Task: estimate the PBEsol+D3 result for Mg2TeSO8 (P-4m2) (remark: doubtful: it includes the strain energy of another functional's geometry).
Answer: mixing enthalpy with respect to F-43m MgSO4 and F-43m MgTeO4 11.63 meV/atom